DFT results

r2SCAN+rVV10 gives a surface Si atom (bonded to 3 Co and 3 Si, and to C of the adsorbate; level with the adsorbate-free surface's top heavy atom) beside intact adsorbed acetylacetone (enol) on clean CoSi2(111) surface with Si–Co–Si trilayer termination (coverage 0.91 × 10¹⁴ cm⁻²) a shortest bond length Si-Co of 2.25 Å, a longest bond length Si-Co of 2.33 Å, a shortest bond length Si-Si of 2.54 Å, a longest bond length Si-Si of 2.60 Å and a bond length Si-C (to the adsorbate) of 2.11 Å.